Nb2S2SeTe (P3m1), on the lattice of Mo2S2SeTe by DFT-LDA → DOS near EF (about ±0.2 eV) 1.085 states/eV per atom
B2 AuZn (Pm-3m) by DFT (PBE) → DOS near EF (about ±0.2 eV) 0.241 states/eV per atom
WC-type VC, -1% isotropic strain within the (0001) plane by WC → DOS near EF (about ±0.2 eV) 0.761 states/eV per atom, average electron speed at the Fermi level 2.762 10⁵ m/s, degree of spin polarisation around EF -15.27 %, max. atomic spin moment ms 0.566 μB, energy difference ΔE with respect to the unstrained lattice 3.331 meV per atom, avg. in-plane stress (+ = tension) -5.685 GPa
CaAl2HfO6 (Imm2), at 8 GPa by DFT (PBE) → longest Ca–X distance (X = first-shell neighbor) 2.368 Å, change in cell volume -4.249 %